Calculated properties

P_Se in ordered AlSe0.5S0.5 (P-6m2) (under -2.25% of biaxial strain in the (0001) plane, 1 in 8) was studied in PBEsol0, where its theoretical energy of the lowest unoccupied state relative to the highest occupied state equals 0.000 eV.

ordered GaSe0.5S0.5 (C2/m) was studied in PBE+D3(BJ), where its cell volume per atom equals 23 Å3/atom.